Within DFT-PBEsol, VO$_2$ (No. 62) (remark: doubtful: the moment doesn't fit the electron count, so bands are partly filled on this k-mesh) is found to have a largest on-site spin moment of 1.017 μ_B.

The (11-20) surface of NaCrSe2 (R-3m) (7.6 Å film) was studied in revPBE, where its largest on-site spin moment equals 2.885 μ_B.